Ga2O7Rb2Sb2 [P-3m1, No. 164] by r²SCAN → EFG Vzz (Rb) 2.30 ×10²¹ V/m², ηQ(Rb) 0.00, absolute value of the nuclear quadrupole coupling constant of rubidium 7.41 MHz, frequency of the uppermost Rb NQR line 3.71 MHz, EFG Vzz (Ga) -1.46 ×10²¹ V/m², ηQ(Ga) 0.00
GeSe5Y5 [C2/m, No. 12] by r2SCAN+rVV10 → stiffness matrix element C44 30.4 GPa, stiffness matrix element C55 54.3 GPa, stiffness matrix element C66 32.6 GPa, stiffness matrix element C15 -15.9 GPa, stiffness matrix element C25 1.3 GPa, stiffness matrix element C35 17.1 GPa
CaO7P2Zn [P2_1/c, No. 14] by r²SCAN → calculated direct gap Eg^dir 5.39 eV
CaAcPuO6 [P-31c] by r2SCAN shifted to the HSE06 gap → refractive index extrapolated to infinite wavelength 2.11, high-frequency dielectric constant ε∞ 4.43, n at 589 nm 2.21, birefringence Δn at long wavelengths 0.069, birefringence at a wavelength of 589 nm 0.075, V-number 13